First-principles data

## LaScCo10 [Pmmm]
r2SCAN meta-GGA results
resistivity times mean free path along worst axis: 24.5 ×10⁻¹⁶ Ω m²
spin polarisation of current: 67 %

## YAu2Ga3 [C2/m]
r2SCAN meta-GGA results
states at the Fermi level: 0.35 per eV per atom